amorphous multicomponent oxide with In, Ga and Zn cations in a mole ratio of 1:3:6, Zn atom (bonded to 4 O; 3.45 Å from the defect) at an O vacancy holding one H (charge -1; as H on metal; the missing O was bonded to 2 Ga and 1 Zn; nearest metals Ga at 1.7 Å, Zn at 1.9 Å, Ga at 2.5 Å, Zn at 3.2 Å and Ga at 3.3 Å); LAK on r²SCAN geometries (remark: such values missed their lab check; a learned potential made the glass; it may ionize in a larger cell; metals trap two of the electrons, and in HSE06 such forms are almost never as stable as charge +1); quadrupole coupling C_Q of ⁶⁷Zn 13.4 MHz
amorphous multicomponent oxide with In, Ga and Zn cations in a mole ratio of 2:1:2, Zn atom (bonded to 4 O; 2.43 Å from the defect) at interstitial H (charge -1; as a hydroxyl; nearest metals Zn at 2.4 Å, Zn at 2.5 Å, In at 2.7 Å, In at 2.9 Å and In at 3.0 Å); LAK on r²SCAN geometries (remark: such values missed their lab check; a learned potential made the glass; it may ionize in a larger cell; metals trap two of the electrons, and in HSE06 such forms are almost never as stable as charge +1; includes a lasting rearrangement of the glass); quadrupole coupling C_Q of ⁶⁷Zn 18.6 MHz
amorphous Ga-Zn-O with Ga:Zn = 1:5, Zn atom (bonded to 4 O; 3.91 Å from the defect) at an O vacancy with one H 2.3 Å away (charge -1; as H on metal; the missing O was bonded to 1 Ga and 3 Zn; the metals nearest to the vacant site are Zn at 1.3 Å, Ga at 1.5 Å, Zn at 2.0 Å, Zn at 2.4 Å and Zn at 3.5 Å); LAK on r²SCAN geometries (remark: such values missed their lab check; a learned potential made the glass; metals trap two of the electrons, and in HSE06 such forms are almost never as stable as charge +1); quadrupole coupling C_Q of ⁶⁷Zn -14.6 MHz
amorphous In-Zn oxide (In:Zn = 1:3), Zn atom (bonded to 4 O at 1.93 to 1.98 Å), defect-free, quenched sample 6; r²SCAN with semicore states (remark: such values missed their lab check; a learned potential made the glass); quadrupole coupling C_Q of ⁶⁷Zn 15.2 MHz
amorphous In-Zn-O with In:Zn = 2:1, Zn atom (bonded to 4 O at 1.89 to 2.02 Å), quenched structure 4, no defects; r²SCAN with semicore states (remark: such values missed their lab check; a learned potential made the glass); quadrupole coupling C_Q of ⁶⁷Zn 21.6 MHz
amorphous multicomponent oxide with In, Ga and Zn cations in a mole ratio of 2:1:3, Zn atom (bonded to 4 O; 3.23 Å from the defect) at an O vacancy (charge +2; the missing O was bonded to 2 Ga and 2 Zn; nearest metals Ga at 2.1 Å, Zn at 2.2 Å, Zn at 2.4 Å, Ga at 2.4 Å and Zn at 3.2 Å); r²SCAN (remark: such values missed their lab check; a learned potential made the glass); quadrupole coupling C_Q of ⁶⁷Zn 24.6 MHz; field-gradient asymmetry η 0.84
amorphous multicomponent oxide with In, Ga and Zn cations in a mole ratio of 3:2:1, Zn atom (bonded to 5 O; 2.41 Å from the defect) at an O vacancy (charge +2; the missing O was bonded to 1 In, 2 Ga and 1 Zn; nearest metals Zn at 2.4 Å, Ga at 2.5 Å, In at 2.8 Å, Ga at 2.9 Å and Ga at 3.5 Å); r²SCAN (remark: such values missed their lab check; a learned potential made the glass); quadrupole coupling C_Q of ⁶⁷Zn 24.4 MHz; field-gradient asymmetry η 0.28
amorphous Ga-Zn-O with Ga:Zn = 1:2, Zn atom (bonded to 4 O; 3.95 Å from the defect) at an O vacancy holding one H (charge +1; as H on metal; the missing O was bonded to 1 Ga and 2 Zn; nearest metals Ga at 1.8 Å, Zn at 1.9 Å, Zn at 2.6 Å, Zn at 3.4 Å and Ga at 3.4 Å); LAK on r²SCAN geometries (remark: such values missed their lab check; a learned potential made the glass); quadrupole coupling C_Q of ⁶⁷Zn 15.8 MHz
amorphous Ga-Zn-O with Ga:Zn = 5:1, Zn atom (bonded to 4 O; to 5 O without the defect; 3.66 Å from the defect) at an O vacancy (charge 0; the missing O was bonded to 3 Ga; nearest metals Ga at 1.6 Å, Ga at 1.6 Å, Ga at 2.9 Å, Zn at 3.7 Å and Ga at 3.7 Å); LAK on r²SCAN geometries (remark: such values missed their lab check; a learned potential made the glass; the sign means little, as η is near 1); quadrupole coupling C_Q of ⁶⁷Zn -21.0 MHz
amorphous In-Zn-O with In:Zn = 1:1, Zn atom (bonded to 4 O; 3.95 Å from the defect) at interstitial H (charge +1; as a hydroxyl; nearest metals Zn at 2.5 Å, Zn at 2.6 Å, Zn at 2.6 Å, In at 2.6 Å and In at 2.8 Å); r²SCAN (remark: such values missed their lab check; a learned potential made the glass; the sign means little, as η is near 1); quadrupole coupling C_Q of ⁶⁷Zn 23.1 MHz; field-gradient asymmetry η 0.99
amorphous In-Zn-O with In:Zn = 1:5, Zn atom (bonded to 4 O; 3.85 Å from the defect) at an O vacancy with one H 2.2 Å away (charge -1; as H on metal; the missing O was bonded to 4 Zn; the metals nearest to the vacant site are Zn at 1.6 Å, Zn at 1.6 Å, Zn at 1.9 Å, Zn at 2.3 Å and Zn at 3.4 Å); r²SCAN (remark: such values missed their lab check; a learned potential made the glass; it may ionize in a larger cell; metals trap two of the electrons, and in HSE06 such forms are almost never as stable as charge +1); quadrupole coupling C_Q of ⁶⁷Zn 25.5 MHz; field-gradient asymmetry η 0.64
amorphous multicomponent oxide with In, Ga and Zn cations in a mole ratio of 10:1:1, Zn atom (bonded to 4 O; to 5 O without the defect; 2.61 Å from the defect) at an O vacancy (charge 0; the missing O was bonded to 2 In, 1 Ga and 1 Zn; nearest metals In at 1.4 Å, Ga at 1.7 Å, In at 2.5 Å, Zn at 2.6 Å and In at 3.5 Å); r²SCAN (remark: such values missed their lab check; a learned potential made the glass); quadrupole coupling C_Q of ⁶⁷Zn -21.1 MHz; field-gradient asymmetry η 0.78
amorphous multicomponent oxide with In, Ga and Zn cations in a mole ratio of 4:1:1, Zn atom (bonded to 5 O at 1.99 to 2.23 Å), quenched structure 5, no defects; r²SCAN with semicore states (remark: such values missed their lab check; a learned potential made the glass; the sign means little, as η is near 1); quadrupole coupling C_Q of ⁶⁷Zn 8.9 MHz
amorphous Ga-Zn-O with Ga:Zn = 1:1, Zn atom (bonded to 4 O; to 5 O without the defect; 3.02 Å from the defect) at an O vacancy holding one H (charge -1; as H on metal; the missing O was bonded to 2 Ga and 1 Zn; nearest metals Ga at 1.9 Å, Zn at 2.1 Å, Ga at 2.6 Å, Zn at 3.0 Å and Zn at 3.1 Å); r²SCAN (remark: such values missed their lab check; a learned potential made the glass; metals trap two of the electrons); quadrupole coupling C_Q of ⁶⁷Zn 35.2 MHz; field-gradient asymmetry η 0.25
amorphous In-Zn-O with In:Zn = 1:2, Zn atom (bonded to 4 O at 1.95 to 2.01 Å), quenched structure 6, no defects; r²SCAN with semicore states (remark: such values missed their lab check; a learned potential made the glass; the sign means little, as η is near 1); quadrupole coupling C_Q of ⁶⁷Zn -6.9 MHz
low-density a-InGaZnO4 (ρ = 4.75 g/cm³), Zn atom (bonded to 4 O; 2.67 Å from the defect) at an O vacancy (charge +2; the missing O was bonded to 1 In, 1 Ga and 2 Zn; nearest metals Zn at 1.9 Å, Ga at 2.2 Å, In at 2.6 Å, Zn at 2.7 Å and Zn at 3.0 Å); LAK on r²SCAN geometries (remark: such values missed their lab check; a learned potential made the glass; includes a lasting rearrangement of the glass); quadrupole coupling C_Q of ⁶⁷Zn -31.7 MHz
amorphous multicomponent oxide with In, Ga and Zn cations in a mole ratio of 2:3:1, Zn atom (bonded to 5 O; to 4 O without the defect; 2.61 Å from the defect) at interstitial H (charge +1; as a hydroxyl; nearest metals Ga at 2.5 Å, Zn at 2.6 Å, Zn at 2.8 Å, In at 2.9 Å and In at 2.9 Å); r²SCAN (remark: such values missed their lab check; a learned potential made the glass); quadrupole coupling C_Q of ⁶⁷Zn 21.3 MHz; field-gradient asymmetry η 0.36
amorphous multicomponent oxide with In, Ga and Zn cations in a mole ratio of 1:4:1, Zn atom (bonded to 4 O; 2.41 Å from the defect) at interstitial H (charge -1; as a hydroxyl; nearest metals Ga at 2.4 Å, Zn at 2.4 Å, Ga at 2.5 Å, Ga at 2.5 Å and In at 2.8 Å); HSE06 on r²SCAN geometries (remark: such values missed their lab check; a learned potential made the glass; metals trap two of the electrons, and in HSE06 such forms are almost never as stable as charge +1; the sign means little, as η is near 1); quadrupole coupling C_Q of ⁶⁷Zn -8.5 MHz
amorphous multicomponent oxide with In, Ga and Zn cations in a mole ratio of 5:1:6, Zn atom (neighbours O at 1.99, 2.06 and 2.07 Å; H at 1.64 Å; nearest metal In at 2.90 Å; 1.64 Å from the defect) at an O vacancy with one H 2.7 Å away (charge -1; as H on metal; the missing O was bonded to 1 In, 1 Ga and 1 Zn; the metals nearest to the vacant site are Ga at 1.6 Å, Zn at 1.7 Å, In at 2.3 Å, Zn at 3.2 Å and Zn at 3.7 Å); LAK on r²SCAN geometries (remark: such values missed their lab check; a learned potential made the glass; it may ionize in a larger cell; metals trap two of the electrons, and in HSE06 such forms are almost never as stable as charge +1); quadrupole coupling C_Q of ⁶⁷Zn -16.8 MHz; field-gradient asymmetry η 0.61
amorphous multicomponent oxide with In, Ga and Zn cations in a mole ratio of 1:1:2, Zn atom (bonded to 4 O; 3.10 Å from the defect) at an O vacancy holding one H (charge -1; as H on metal; the missing O was bonded to 1 In and 3 Zn; nearest metals Zn at 1.7 Å, In at 1.8 Å, Zn at 2.2 Å, Zn at 2.5 Å and Zn at 3.5 Å); LAK on r²SCAN geometries (remark: such values missed their lab check; a learned potential made the glass; it may ionize in a larger cell; metals trap two of the electrons, and in HSE06 such forms are almost never as stable as charge +1); quadrupole coupling C_Q of ⁶⁷Zn -21.2 MHz
amorphous multicomponent oxide with In, Ga and Zn cations in a mole ratio of 1:2:1, Zn atom (bonded to 4 O at 1.91 to 2.04 Å), quenched structure 6, no defects; LAK on r²SCAN geometries (remark: such values missed their lab check; a learned potential made the glass); quadrupole coupling C_Q of ⁶⁷Zn -15.9 MHz
amorphous multicomponent oxide with In, Ga and Zn cations in a mole ratio of 3:1:2, Zn atom (bonded to 4 O; 2.97 Å from the defect) at an O vacancy (charge 0; the missing O was bonded to 3 In and 1 Ga; nearest metals In at 1.5 Å, Ga at 1.8 Å, In at 2.3 Å, In at 2.4 Å and Zn at 3.0 Å); LAK on r²SCAN geometries (remark: such values missed their lab check; a learned potential made the glass; it may ionize in a larger cell); quadrupole coupling C_Q of ⁶⁷Zn 27.1 MHz
amorphous Ga-Zn oxide (Ga:Zn = 2:1), Zn atom (bonded to 4 O; 3.38 Å from the defect) at an O vacancy with two H 3.4 and 5.8 Å away (charge +2; as one H on metal and a hydroxyl; the missing O was bonded to 2 Ga and 1 Zn; the metals nearest to the vacant site are Ga at 1.7 Å, Ga at 2.0 Å, Zn at 2.2 Å, Ga at 3.3 Å and Zn at 3.4 Å); HSE06 on r²SCAN geometries (remark: such values missed their lab check; a learned potential made the glass; includes a lasting rearrangement of the glass); quadrupole coupling C_Q of ⁶⁷Zn 15.2 MHz
amorphous In-Ga-Zn oxide (In:Ga:Zn = 2:1:1), Zn atom (bonded to 4 O; 3.03 Å from the defect) at an O vacancy with one H 2.9 Å away (charge -1; as H on metal; the missing O was bonded to 2 In, 1 Ga and 1 Zn; the metals nearest to the vacant site are Ga at 1.6 Å, In at 1.9 Å, Zn at 2.3 Å, In at 2.3 Å and Zn at 3.0 Å); LAK on r²SCAN geometries (remark: such values missed their lab check; a learned potential made the glass; it may ionize in a larger cell; metals trap two of the electrons, and in HSE06 such forms are almost never as stable as charge +1); quadrupole coupling C_Q of ⁶⁷Zn 22.5 MHz